Simulation summary

Crystal; Space group; System; Functional; Remark; ΔE_sub [eV]
melilite-type Sr2MnGe2O7; -; substitutional sulfur on the oxygen site (site 2 of 3), 1 in every 28 substituted; r²SCAN; -; 2.1
Pt6Ni5Si; C2/m; Ag substituting for Ni (site 3 of 3), 1 in 15; r²SCAN; doubtful: the run may have ended in a false, metastable or unconverged electronic or spin state; 0.8
monoclinic Sr2CaPt6PdB2; C2/m; substitutional copper on the platinum site, 1 in every 18 substituted; PET-MAD-S 1.6 (machine-learned potential); -; 1.3
monoclinic Cs2PdSb2; C2/c; substitutional copper on the palladium site, 1 in every 6 substituted; PBEsol; -; 1.0
monoclinic MgPt5Pd2; C2/m; substitutional silver on the palladium site, 1 in every 8 substituted; SCAN+rVV10; doubtful: it includes the strain energy of another functional's geometry; 0.3
hexagonal MgLaSn; P63/mmc; substitutional aluminum on the tin site, 1 in every 12 substituted; optB88-vdW; doubtful: it includes the strain energy of another functional's geometry; 1.0
tetragonal Y4CS3; I4/mmm; substitutional nitrogen on the sulfur site (site 1 of 2), 1 in every 12 substituted; PBEsol; -; 1.5
chalcopyrite ZnGeAs2; -; substitutional sodium on the zinc site, 1 in every 8 substituted; WC; doubtful: it includes the strain energy of another functional's geometry; 1.2
orthorhombic Hf2ZrRhAu2Al3; Amm2; substitutional scandium on the zirconium site, 1 in every 4 substituted; r²SCAN; -; -0.1
tetragonal LaAuGa2Al4; P4/mmm; substitutional mercury on the gallium site, 1 in every 8 substituted; PBEsol; -; 0.1
tetragonal AgAuGa2Se4; I-4; substitutional sodium on the silver site, 1 in every 5 substituted; PBEsol; -; -1.5
cubic FrTlCl3; Fm-3m; substitutional tin on the thallium site (site 1 of 2), 1 in every 8 substituted; PET-MAD-S 1.6 (machine-learned potential); -; -0.5
orthorhombic CsBF4; Pnma; substitutional rubidium on the cesium site, 1 in every 4 substituted; SevenNet-0 (machine-learned potential); -; 0.1
NaBa3Ru2O9; P-3m1; Cs substituting for Ba (site 1 of 2), 1 in 6; PBEsol; -; 4.2
SiO2; P6322; Re substituting for Si, 1 in 12; LDA; doubtful: it includes the strain energy of another functional's geometry; 8.1
orthorhombic Y5Rh2Au; Fmmm; substitutional cadmium on the gold site, 1 in every 4 substituted; r2SCAN+SOC; doubtful: it includes the strain energy of another functional's geometry; 1.3
Sn2Pt2S5Se3; P3m1; Al substituting for Pt (next to 6 S), 1 in 6; HSE06+D3(BJ); doubtful: it includes the strain energy of another functional's geometry; -1.3
monoclinic Ag4Zn; C2/m; substitutional cadmium on the silver site, 1 in every 24 substituted; PBEsol; -; -0.1
monoclinic Ta5C2N3; Cm; substitutional zirconium on the tantalum site (site 5 of 5), 1 in every 15 substituted; PBEsol; -; 0.3
Cu2ZnSnS4; Pmn21; Bi substituting for S (site 3 of 3), 1 in 16; PBEsol; -; 2.4
InGaN2; Pc; C substituting for N (site 3 of 4), 1 in 16; r²SCAN; -; 3.3
orthorhombic LaGaO3; Pnma; substitutional carbon on the oxygen site (site 1 of 2), 1 in every 24 substituted; PBEsol; -; 8.4
ThIrAl; P31m; Ru substituting for Ir (next to 3 Al and 6 Th), 1 in 9; PBEsol; -; 0.9
Ti3Si5C8; Pm; Ge substituting for C (site 3 of 8), 1 in 16; rVV10; doubtful: it includes the strain energy of another functional's geometry; 3.4
Cu2ZnSnSe4; I-42m; Zr substituting for Cu, 1 in 10; r²SCAN; -; -0.3
orthorhombic NaAuO2; Cmcm; substitutional magnesium on the gold site, 1 in every 8 substituted; PBEsol; -; -3.7
tetragonal ordered Ba0.5Ca0.5Te2; P4/nbm; substitutional sodium on the calcium site, 1 in every 8 substituted; PET-OMat-S+D3(BJ) (machine-learned potential); -; 1.9
monoclinic ZrTi2V3C6; C2/m; substitutional manganese on the titanium site, 1 in every 4 substituted; LDA; doubtful: it includes the strain energy of another functional's geometry; 3.2
tetragonal Cd2GeSiP4; I-4; substitutional mercury on the cadmium site (site 2 of 2), 1 in every 10 substituted; LDA; -; 0.3
monoclinic Ga3AlAs2Sb2; C2; substitutional tin on the gallium site (site 2 of 2), 1 in every 12 substituted; r2SCAN+rVV10+SOC; doubtful: it includes the strain energy of another functional's geometry; 1.3
tetragonal Mg2GeO4; I41/amd; substitutional titanium on the magnesium site, 1 in every 8 substituted; MS-B86bl; doubtful: it includes the strain energy of another functional's geometry; 1.5
PtSi2; Pnnm; Bi substituting for Si, 1 in 16; r2SCAN-L; -; 0.8